Computed values

amorphous In-Ga-O with In:Ga = 2:1, In atom (neighbours O at 2.04, 2.15, 2.25, 2.25 and 2.44 Å; H at 1.77 Å; nearest metal Ga at 3.29 Å; 1.77 Å from the defect) at interstitial H (charge -1; as H on metal; nearest metals In at 1.8 Å, Ga at 2.5 Å, Ga at 2.8 Å, Ga at 2.9 Å and Ga at 3.0 Å) / LAK ΔSCF on r²SCAN geometries (remark: not checked against measurements; a learned potential made the glass; usually not the lowest form at this charge; includes a lasting rearrangement of the glass; without the cell's charged background, about 0.2 eV higher per unit of positive charge) / core-level In 3d binding-energy shift (relative to its element's mean in the defect-free film): -0.18 eV
amorphous In2O3, In atom (with a share of the trapped electrons; neighbours O at 2.12, 2.14, 2.22 and 2.25 Å; nearest metal In at 3.16 Å; 2.46 Å from the defect) at interstitial H (charge -1; as a hydroxyl; nearest metals In at 2.5 Å, In at 2.7 Å, In at 2.8 Å, In at 2.9 Å and In at 2.9 Å) / HSE06 ΔSCF on r²SCAN geometries (remark: not checked against measurements; a learned potential made the glass; it may ionize in a larger cell; metals trap two of the electrons, and in HSE06 such forms are almost never as stable as charge +1; includes a lasting rearrangement of the glass; without the cell's charged background, about 0.2 eV higher per unit of positive charge) / core-level In 3d binding-energy shift (relative to its element's mean in the defect-free film): -0.48 eV